Calculated properties

GaZnMn6Nb6Si4 (40-1) surface in C2/m, No. 12 by r2SCAN → surface formation energy 2.12 J m⁻²
Mn4VNb in F-43m, No. 216 by r2SCAN → bulk elastic modulus 98 GPa
GaInSr2O5 in Pnma, No. 62 by r2SCAN → net spin moment 0.00 μB per atom
LiGeTe2 in R-3m, No. 166 by r²SCAN+rVV10 → formation energy per atom -0.41 eV per atom
Nb2Zn2Te5 in P1, No. 1 by r²SCAN+rVV10 → cell volume per atom 26.7 Å3/atom
CrFeBa2O5 in Cm, No. 8 by r²SCAN+U → formation energy per atom -2.54 eV per atom
SiO in C2 by r2SCAN → cell volume per atom 15.2 Å3/atom
TiPb2O5 in Aea2, No. 41 by r²SCAN+rVV10 → formation energy per atom -1.94 eV per atom